DFT results

According to PBE0, the Ta_Hf–F_O pair in HZO (Pc) (chemically ordered alloy) (remark: some electrons of Ta_Hf(-3) may be the host's own) has a binding energy (positive if they attract) (F_O(+1) + Ta_Hf(-3) → F_O–Ta_Hf(-2)) of 0.67 eV.
According to r²SCAN+U, a (01-2) slab of strontium cobalt tungstate (P-1) (O termination above O, from the bulk band edges) has an ionization energy of 5.88 eV.
At the r²SCAN+rVV10 level, a (100) slab of Ba4In2S5Te2 (P4/mbm) (Ba (out of BaS2) termination above Te, 2 S (out of BaS2) and Ba2In2S, from the bulk band edges) shows an ionization energy of 3.81 eV.
At the r²SCAN with HSE06 band edges level, Fe on Al's site in Ca3AlN3 (P21/c) (in the growth that favours it most) shows a formation energy with Fermi level at valence band top (charge -3) of 10.89 eV.
According to r²SCAN+rVV10, a small hole polaron in GST124 (R3m) (remark: no self-trapped carrier was found) has a trapping energy of 0.00 eV.
According to HSE, a (010) slab of Ca2O4Pd (Pbam) (Ca termination above O, from the bulk band edges) has an ionization energy of 5.55 eV.
At the r²SCAN level, a (110) slab of B6LiSi (Cmce) (B termination above B and LiSiB4) shows a work function of 4.05 eV.
According to r²SCAN with HSE06 band edges, the V_Al defect in chalcopyrite silver aluminum sulfide (I-42d) has a unpaired electrons (charge +2) of 1, a unpaired electrons (charge +1) of 0.00, a unpaired electrons (charge 0) of 1, a unpaired electrons (charge -1) of 2, a unpaired electrons (charge -2) of 1 and a unpaired electrons (charge -3) of 0.00.